First-principles data

W5RuIr4 (P4/mmm, #123), (110) facet, 7.8 Å film / hybrid DFT (HSE06) / density of states within about 0.2 eV of the Fermi level 0.685 states/eV per atom
SrMgTiPt2 (I-4m2, #119) / hybrid DFT (HSE06) / density of states within about 0.2 eV of the Fermi level 0.569 states/eV per atom